Calculated properties

When gaseous SnF(OH) (name: fluoro(hydroxo)tin) is calculated with PBE0-D3(BJ)//ωB97X-D3(BJ) (remark: not checked against measurements), the ionization energy without geometry relaxation is 10.50 eV, the ionization energy (adiabatic) is 10.09 eV, the vertical electron affinity (VEA) is 0.64 eV, the adiabatic electron affinity (EA_a) is 0.82 eV and the E(neutral) − E(anion) at the anion's equilibrium geometry is 0.93 eV. When the isolated neutral Ni–Ta diatomic system (zero of energy at infinitely separated atoms, lowest electronic state obtained) is calculated with scalar-relativistic MP2 (remark: not checked against measurements; lacks spin-orbit coupling, which matters here; less sure, as one determinant describes the pair poorly), the two-body interaction energy at 1 Å separation is 129.3 eV, the two-body interaction energy at 1.1 Å separation is 75.18 eV and the two-body interaction energy at 1.2 Å separation is 42.73 eV. When ligand substitution in aqueous medium ([Sn(OH)4(H2O)2] + C2H2O4 ⇄ [Sn(C2O4)(OH)2(H2O)2] + 2 H2O) (ligand, in any protonation state: oxalate) is calculated with DLPNO-CCSD(T)/CBS//B3LYP-D4 plus ωB97M-V/SMD solvation with no outer waters (remark: not checked against measurements, and ωB97M-V/SMD's mean absolute error on binding constants is 8.1 log units), the log Keq at 25 °C is 11.6. We ran rev-vdW-DF2 on the reaction Ru(CH3)Cl(CO)3* → RuCl(CO)3* + CH3* on Ru(0001) (remark: this method missed its lab check; no saddle, as the path falls straight to the products) and found that its maximum energy along the proposed reaction path, relative to the adsorbed reactant is 0.26 eV. We ran HSE06 on r²SCAN geometries on an O atom (bonded to 2 In, 1 Ga and 1 Zn; 3.16 Å from the defect) (the higher in coupling of 2 such) at an O vacancy holding one H (charge -1; as H on metal; the missing O was bonded to 1 Ga and 3 Zn; nearest metals Zn at 1.8 Å, Zn at 1.9 Å, Zn at 2.0 Å, Ga at 3.0 Å and In at 3.3 Å) in InGaZnO4 in the amorphous phase (remark: such values missed their lab check; a learned potential made the glass; it may ionize in a larger cell; metals trap two of the electrons, and in HSE06 such forms are almost never as stable as charge +1) and found that its ¹⁷O quadrupolar coupling constant C_Q is 2.78 MHz. We ran HSE06 on interstitial H in amorphous In-Ga-Zn oxide (In:Ga:Zn = 4:2:3) (mean over sites) (remark: a learned potential made the glass; not checked against measurements; only 10 of 24 sites gave a value; a larger cell would probably lower r2SCAN's barrier at most sites) and found that its min. single-hop energy barrier for hydroxyl formation from H bound to metal, charge state -1 is 1.17 eV. When the ligand transfer F* + Hhfac → hfac* + HF, which hands hfac to a top Al atom (originally bonded to 6 F) on 6-fold site of α-AlF3(01-12) (cell area 1.92 nm²) is calculated with ωB97M-V//r²SCAN+rVV10 (remark: not checked against measurements), the ΔE_ads before reaction (negative if bound) is -1.78 eV, the ΔE (separated reactants → separated products) is -1.03 eV, the ΔE from separated reactants to adsorbed products, prior to desorption is -2.10 eV, the energy to desorb the gaseous product is 1.07 eV and the energy of reaction from isolated reactants to desorbed products, with the surface in its most stable structure found is -1.20 eV. We ran PBEsol on rescaled r²SCAN geometries on a freestanding 0.57-nm-diameter nanowire oriented along the [111] direction of cubic AlIr in Pm-3m (10 atoms/cell, cell formula Al5Ir5) (remark: not checked against measurements) and found that its E − E_bulk per atom at 0 K is 1.665 eV per atom and its effective surface energy γ_eff at 0 K (excess energy per nominal area) is 2.86 J/m^2.